compound; space group; theory; volume [Å³/atom]
rhombohedral Ag₂MgMn₂O₆; R3̄; r2SCAN+U; 11.5
Fe5Pd6Cu; Immm; DFT (r2SCAN); 13.7
Ca3Ag2In4; C2/m; DFT (r2SCAN); 25.6
cubic Ba₂PrOsO₆; Fm3̄m; DFT (r2SCAN); 15.8